formula  space group  method  result  experiment
AgCNS  P6₃mc  GGA-PBEsol  ρ 3.187 g/cc; ⟨dNN⟩ 1.534 Å; lattice parameter a 4.166 Å; c-axis length 11.51 Å; average Ag-site bond length (first coordination sphere) 2.134 Å  AgCNS (C2/c): density 3.746 g/cm³
Cs2Zn2Sb2SeS5  Cm  DFT-LDA  ρ 4.599 g/cc; ⟨dNN⟩ 2.553 Å; lattice parameter a 14.82 Å; b-axis length 3.950 Å; c-axis length 10.85 Å; lattice angle β of the conventional cell 92.03 °  -
Be3HgO4  Amm2  GGA-PBE  ρ 5.980 g/cc; ⟨dNN⟩ 1.672 Å; lattice parameter a 2.804 Å; b-axis length 7.101 Å; c-axis length 8.133 Å; average distance from the Hg site to its 4 nearest neighbors 2.222 Å  -
CePtBi  F-43m  GGA-PBE  ρ 11.13 g/cc; ⟨dNN⟩ 2.976 Å; lattice parameter a 6.874 Å; average distance from the Pt site to its 8 nearest neighbors 2.976 Å  -
HgMnSe₂  P3m1  GGA-PBEsol  ρ 6.468 g/cc; ⟨dNN⟩ 2.540 Å; lattice parameter a 4.236 Å; c-axis length 6.831 Å; average distance from the Mn site to its 4 nearest neighbors 2.526 Å  -
Li₂MgSnY₂  P6̄m2  GGA-PBE  ρ 3.791 g/cc; ⟨dNN⟩ 2.945 Å; lattice parameter a 4.802 Å; c-axis length 7.343 Å; average Li-site bond length (first coordination sphere) 3.081 Å  -
bismuth scandate (BiScO₃)  P4mm  GGA-PBEsol  ρ 7.038 g/cc; ⟨dNN⟩ 2.057 Å; lattice parameter a 3.802 Å; c-axis length 4.928 Å; average distance from the Sc site to its 6 nearest neighbors 2.190 Å  -
AuBr₂In  P3m1  PBE+D3(BJ)  ρ 6.755 g/cc; ⟨dNN⟩ 2.849 Å; lattice parameter a 4.025 Å; c-axis length 16.53 Å; average distance from the In site to its 7 nearest neighbors 3.325 Å  -
HfN₃TaV  P3m1  DFT-LDA  ρ 12.60 g/cc; ⟨dNN⟩ 2.131 Å; lattice parameter a 3.056 Å; c-axis length 7.373 Å; average distance from the V site to its 6 nearest neighbors 2.090 Å  -
MgS₃Sn  R3m  rev-vdW-DF2  ρ 3.705 g/cc; ⟨dNN⟩ 2.531 Å; lattice parameter a 3.821 Å; c-axis length 25.44 Å; average distance from the Mg site to its 6 nearest neighbors 2.732 Å  -
LaBi  Fm-3m  GGA-PBEsol  ρ 8.188 g/cc; ⟨dNN⟩ 3.280 Å; lattice parameter a 6.559 Å; average distance from the Bi site to its 6 nearest neighbors 3.280 Å  a = 6.61 Å (B1 (rock salt))
TaBi2SbO10  P4mm  GGA-PBEsol  ρ 5.031 g/cc; ⟨dNN⟩ 1.953 Å; lattice parameter a 5.448 Å; c-axis length 9.794 Å; average distance from the Bi site to its 5 nearest neighbors 2.026 Å  -